polar orthorhombic (Pca21) Hf0.5Zr0.5O2 with Ca on 3.12% of the cation sites and compensating vacancies on 1.56% of the O sites, clamped to the polar phase's (111) plane at 0% biaxial strain, in its own lowest orientation, one quasi-random Zr16Hf15CaO63 cell | HSE06 on r2SCAN+rVV10 geometries (remark: not checked against measurements) | calculated energy band gap (counting any defect levels) 5.11 eV
antipolar orthorhombic (Pbca) ZrO2 with Si on 6.25% of the cation sites, stress-free, one quasi-random Zr30Si2O64 cell | HSE06 on r2SCAN+rVV10 geometries (remark: not checked against measurements) | calculated energy band gap (counting any defect levels) 5.09 eV
wurtzite AlN with Sc on 25% of the cation sites, (0001) film at -2% biaxial strain, one quasi-random Al36Sc12N48 cell, uniform polarization reversal through the layered hexagonal structure | HSE06 on r2SCAN+rVV10 geometries | calculated energy band gap (at the transition state) 2.85 eV
SrTiO3 (perovskite, 8 f.u. cell, 1 Sn in place of Ti), stress-free, space group R3 | HSE06 on r2SCAN+rVV10 geometries (remark: not checked against measurements) | calculated energy band gap 3.67 eV
strontium-doped ZrO2, monoclinic P21/c polymorph, 3.12% cation-site substitution, 1.56% of O sites vacant as compensation, coherent with the (001) plane of the polar phase at -2% biaxial strain, in its own most stable orientation, one SQS supercell (Zr31SrO63) | HSE06 on r2SCAN+rVV10 geometries (remark: not checked against measurements) | calculated energy band gap (counting any defect levels) 5.29 eV
Pca2₁ HfO2 with 12.5% Ti on the cation sites, zero external stress, single Hf28Ti4O64 SQS cell, concerted ferroelectric switching via tetragonal geometry | HSE06 on r2SCAN+rVV10 geometries (remark: the tetragonal structure is distorted) | calculated energy band gap (at the transition state) 4.73 eV
wurtzite AlN co-doped with Zn (16.7% of cation sites) and Hf (16.7% of cation sites), film orientation (0001), +1% biaxial strain, Al32Zn8Hf8N48 simulation cell, one quasi-random structure | DFT (PBEsol) (remark: the same calculation in HSE06 missed its lab check) | calculated energy band gap (counting any defect levels) 2.07 eV
monoclinic (P21/c) HfO2 with Ca on 3.12% of the cation sites and compensating vacancies on 1.56% of the O sites, clamped to the polar phase's (001) plane at -3% biaxial strain, in its own lowest orientation, one quasi-random Hf31CaO63 cell | HSE06 on r2SCAN+rVV10 geometries (remark: not checked against measurements) | calculated energy band gap (counting any defect levels) 5.38 eV